Simulation summary

## S substituting for Si at the coincidence interface of tetragonal MoSi2(110) with Ti-terminated TiN(111), one solute atom per 0.71 nm², matched at 4:9 surface cells, rotated by 0.1°, TiN strained by 0.9% and 0.6%
DFT-r2SCAN results
remark: not checked against measurements; an idealized interface, with no sites tried inside the TiN; the conductor would break within itself first
ΔE$_{seg}$ (substitutional site in bulk MoSi$_{2}$ → TiN fracture surface, < 0 if bound): -4.25 eV